When a (010)-oriented surface of orthorhombic FeSe2 (17.4 Å thick) is calculated with PBE (remark: doubtful), the electron affinity χ is 4.89 eV. When a (11-20)-oriented surface of gallium aluminum arsenide GaAl2As3 (P3m1) (6.0 Å thick) is calculated with PBEsol, the electron affinity χ is 5.06 eV. We ran HSE06 on a (0001)-oriented surface of Li3Bi intermetallic (P6_3/mmc) (8.5 Å thick) and found that its electron affinity χ is 1.88 eV. When a (100)-oriented surface of ordered Ga0.6Al0.4Sb (Imm2) (8.7 Å thick) is calculated with PBEsol, the electron affinity χ is 4.10 eV.